With DFT-r2SCAN, we obtain for Ca4PdAu3Al4Ge4 (R3m) (remark: doubtful) a CaPdAlGe–CaAuAlGe mixing energy (R3m endmembers as reference) of -7.313 meV atom⁻¹.